Q: What does BEEF-vdW on rev-vdW-DF2 geometries give for an ordered monolayer of the sulfonic acid C6H6O3S (R-SO3H → RSO3* + H*, R = phenyl, H* on a surface anion) on bare (-111) surface of the monoclinic polymorph of HfO2 (remark: this kind of calculation missed its lab check)?
A: The more stable of the coverages 2.29 and 4.58 by energy per molecule is 2.29 molecules/nm².

Task: estimate the CCSD(T)//ωB97X-D3(BJ) result for the gas-phase dissociative ionization e⁻ + AlCl3(NCMe) → AlCl2(NCMe)⁺ + Cl + 2 e⁻ (NCMe: acetonitrile) (remark: not checked against measurements).
Answer: thermodynamic threshold energy at 0 K 11.04 eV

Task: estimate the transition-state theory on r2SCAN+rVV10 (no better than guessing on published processes) result for the initial uptake of (cyclopentadienyl)tris(dimethylamido)hafnium after the inhibitor benzaldehyde (100 Pa; a layer with a one-molecule gap in each cell wherever it stays) on pristine Ru(0001) compared to a-HfO2 with a surface OH density of 6.7 per nm² (10 Pa precursor partial pressure) (remark: this method missed its lab check on sticking probabilities; first steps on ideal surfaces, not a film's selectivity; one patch of a glass that a learned potential made; this approach missed its lab check on selectivity; uptake on Ru(0001) may be too high).
Answer: log10 uptake rate on Ru(0001) minus log10 uptake rate on HfO2 at 150 °C -3.3, log10 uptake rate on Ru(0001) minus log10 uptake rate on HfO2 at 250 °C -4.7 and log10 uptake rate on Ru(0001) minus log10 uptake rate on HfO2 at 350 °C -5.7

Q: What does HISS give for low-density amorphous InGaZnO4 (5.24 g/cm³) with one O atom replaced by Cl (at an O site with original bond lengths of 1.84 and 1.84 Å (Ga–O) and 2.04 Å (Zn–O)) (remark: a learned potential made the glass; not checked against measurements; one site in one model)?
A: The reaction energy ΔE for V_O (charge 0) + ½Cl2 → filled site (charge +1) with E_F at the conduction band minimum (negative if favourable) is -1.43 eV and the reaction energy ΔE for V_O (charge +2) + ½Cl2 → filled site (charge +1) with E_F at the conduction band minimum (negative if favourable) is -2.91 eV.